We ran GFN1-xTB (tight binding) on 3C-CGe and found that its energy of mixing from Ge and C in the Fd-3m structure is 1050 meV/atom.